Calculations on C12H16N4O6S [P21] with r2SCAN+rVV10 yield an n-type DOS effective mass of 8.3 mₑ, an electron effective density of states (Nc) at 300 K of 6e+20 cm^-3, an energy separation to the next conduction band of 0.00 eV, a m_h* of 3.6 mₑ, a DOS effective mass m*_DOS (holes) of 8.0 mₑ and an effective density of states in the valence band at 300 K of 5.7e+20 cm^-3. Calculations on BaMgO6SrW [F-43m, No. 216] with DFT-r2SCAN yield an n-type DOS effective mass of 3.3 mₑ, an electron effective density of states (Nc) at 300 K of 1.5e+20 cm^-3, an energy separation to the next conduction band of 0.60 eV, a m_h* of 2.1 mₑ, a DOS effective mass m*_DOS (holes) of 6.5 mₑ and an effective density of states in the valence band at 300 K of 4.2e+20 cm^-3. With r2SCAN+U, we obtain for CuF7Na2Ni [Imma, No. 74] an n-type DOS effective mass of 3.5 mₑ, an electron effective density of states (Nc) at 300 K of 1.6e+20 cm^-3, an energy distance to the next-lowest conduction band with the same spin orientation of 0.04 eV, a spin splitting between the conduction band edges of 3.95 eV, a m_h* of 1.8 mₑ and a DOS effective mass m*_DOS (holes) of 1.1 mₑ. With r2SCAN+rVV10, we obtain for TlPu2I6 [P-31m] an n-type DOS effective mass of 10 mₑ, an electron effective density of states (Nc) at 300 K of 8.1e+20 cm^-3, an energy distance to the next-lowest conduction band with the same spin orientation of 0.06 eV, a spin splitting between the conduction band edges of 1.44 eV, a DOS effective mass m*_DOS (holes) of 13 mₑ and an effective density of states in the valence band at 300 K of 1.1e+21 cm^-3.